Calculated properties

With r²SCAN, we obtain for the (111) surface plane of LaNiC₂ in Amm2 (nonmagnetic calculation) a specific surface energy of 1.16 J/m².
With r2SCAN+rVV10, we obtain for the (20-21) surface plane of CaCu5-type ThIr₅ a specific surface energy of 2.46 J/m².
Calculations on the (0001) surface plane of Rh₂Pb₃ in P-3m1 with r2SCAN+rVV10 yield a specific surface energy of 0.59 J/m².
With r2SCAN+rVV10, we obtain for the (011) surface plane of Th₂PtGe₂As in Imm2 a specific surface energy of 1.37 J/m².
Calculations on the (101) surface of BaPd2Ge2 in I4/mmm with r2SCAN+rVV10 yield a specific surface energy of 0.97 J/m².
Calculations on the (001) surface of LaYIr2 in Pmmn with GGA-PBE yield a specific surface energy of 0.62 J/m².
Calculations on the (11-20) surface plane of ScMo₆S₈ in R-3 with r²SCAN yield a specific surface energy of 0.50 J/m².
Calculations on the (210) surface plane of NaCl-type LaN with GGA-PBE yield a specific surface energy of 0.72 J/m².
With r2SCAN+rVV10, we obtain for the (01-12) surface plane of Li₃YSb₂ in P-3m1 a specific surface energy of 0.74 J/m².
With GGA-PBE, we obtain for the (100) surface plane of Ba₃Pb₅ in Cmcm a specific surface energy of 0.44 J/m².
Calculations on the (100) surface plane of YNi₄In in F-43m (another termination, nonmagnetic calculation) with r²SCAN yield a specific surface energy of 1.86 J/m².
Calculations on the (11-20) surface plane of RaNi₁₂B₆ in R-3m (nonmagnetic calculation) with r²SCAN yield a specific surface energy of 1.99 J/m².